Simulation summary

Calculations on Al1 Bi1 O6 Rh1 (space group P-31c) with r²SCAN yield a plasma frequency of 1.27 eV, an rms Fermi velocity ⟨v_F²⟩^(1/2) of 1.64 ×10⁵ m/s, a product of electrical resistivity ρ and carrier mean free path λ of 53.2 ×10⁻¹⁶ Ω m², a smallest principal plasma frequency of 1.20 eV, a largest principal plasma frequency of 1.41 eV and a best-axis ρλ of 42.6 ×10⁻¹⁶ Ω m².